DFT results

1. tetragonal Co$_2$NiCu in I$\bar{4}$m2: EAM (force field) B$_0$ 166 GPa